Within LAK on r²SCAN geometries, an O atom (bonded to 1 In and 2 Ga; 2.70 Å from the defect) at interstitial H (charge +1; as a hydroxyl; nearest metals Ga at 2.5 Å, Zn at 2.7 Å, In at 2.9 Å, Ga at 3.0 Å and In at 3.0 Å) in underdense amorphous InGaZnO4 of density 5.24 g/cm³ (remark: such values missed their lab check; a learned potential made the glass) is found to have a C_Q (e²qQ/h) of ¹⁷O of 5.29 MHz.